Computed values

post-reaction complex for the gas-phase silyl transfer MoO2F2 + SiHCl3 → MoO2(SiCl3)F + HF, calculated as a singlet
functional: PW6B95-D3(BJ)//ωB97X-D3(BJ)
remark: not checked against measurements
H(298 K) − ΣH(free reactants, 298 K): 82.3 kJ mol⁻¹

the reactant complex of the gas-phase protolysis BBr3 + CH3OH → BBr2OCH3 + HBr, singlet
functional: PBE0-D3(BJ)//ωB97X-D3(BJ)
remark: not checked against measurements
H(298 K) − ΣH(free reactants, 298 K): -56.7 kJ mol⁻¹

reactant adduct of the vapor-phase abstraction step CoCl2 + CH3 → CoCl + CH3Cl, S = 1
functional: PBE0-D3(BJ)//ωB97X-D3(BJ)
remark: not checked against measurements; spin-contaminated
H(298 K) − ΣH(free reactants, 298 K): -102.9 kJ mol⁻¹

the reactant complex of the gas-phase reaction CH3CH2OH + Si(NH2)4 → NH3 + Si(NH2)3(OCH2CH3), singlet; second reactant: a molecular model of an amino group; surface modeled: silicon nitride
functional: PBE0-D3(BJ)//ωB97X-D3(BJ)
remark: not checked against measurements
H(298 K) − ΣH(free reactants, 298 K): -31.0 kJ mol⁻¹

intermediate species in the vapor-phase ligand exchange of Ga(CH3)3 with AlI3 producing Ga(CH3)2I and Al(CH3)I2, singlet state, old and new bonds both present
functional: PW6B95-D3(BJ)//ωB97X-D3(BJ)
remark: not checked against measurements
H(298 K) − ΣH(free reactants, 298 K): -93.3 kJ mol⁻¹

pre-reaction complex of the gas-phase ligand exchange AlH(CH3)2 + Al(C2H5)3 → Al(C2H5)(CH3)2 + AlH(C2H5)2, calculated as a singlet
functional: r2SCAN-D4//ωB97X-D3(BJ)
remark: not checked against measurements
H(298 K) − ΣH(free reactants, 298 K): -100.2 kJ mol⁻¹

reactant complex of the gas-phase protolysis Co(acac)2 + N2H4 → Co(NH2NH)(acac) + Hacac, quartet; Hacac: acetylacetone (enol), acac: acetylacetonate
functional: ωB97M-V//ωB97X-D3(BJ)
remark: not checked against measurements
H(298 K) − ΣH(free reactants, 298 K): -48.4 kJ mol⁻¹

the product complex of the gas-phase ligand exchange HfF4 + AlH(CH3)2 → HfHF3 + Al(CH3)2F, singlet
functional: PW6B95-D3(BJ)//ωB97X-D3(BJ)
remark: not checked against measurements
H(298 K) − ΣH(free reactants, 298 K): -127.8 kJ mol⁻¹

reactant complex (RC) of the protolysis Zn(C2H5)2(g) + CH3OH(g) → Zn(C2H5)(CH3O)(g) + C2H6(g), calculated as a singlet
functional: PBE0-D3(BJ)//ωB97X-D3(BJ)
remark: not checked against measurements
H(298 K) − ΣH(free reactants, 298 K): -27.1 kJ mol⁻¹

reactant complex (RC) of the protolysis SiHCl3(g) + (CH3)2NNH2(g) → SiCl3NHN(CH3)2(g) + H2(g), calculated as a singlet
functional: r2SCAN-D4//ωB97X-D3(BJ)
remark: not checked against measurements
H(298 K) − ΣH(free reactants, 298 K): -26.4 kJ mol⁻¹

an intermediate of the gas-phase ligand exchange Rh(CH2CHCH2)(CO)2 + AlH3 → RhH(CO)2 + AlH2(CH2CHCH2), singlet, with both the old and the new bonds
functional: ωB97M-V//ωB97X-D3(BJ)
remark: not checked against measurements
H(298 K) − ΣH(free reactants, 298 K): -73.0 kJ mol⁻¹

the reactant complex of the gas-phase reaction Al(CH3)3 + SiH3NHSiH3 → Al(N(SiH3)2)(CH3)2 + CH4, singlet; second reactant: a molecular model of an imide bridge; surface modeled: silicon nitride
functional: PW6B95-D3(BJ)//ωB97X-D3(BJ)
remark: not checked against measurements
H(298 K) − ΣH(free reactants, 298 K): -71.0 kJ mol⁻¹